Simulation summary

DFT (LDA) predicts that ordered HfSnSe2.5S1.5 (Cm, #8) (remark: doubtful: it includes the strain energy of another functional's geometry) has an excess enthalpy over a mechanical mixture of P3m1 HfSnS4 and P3m1 HfSnSe4 of -4.137 meV/atom.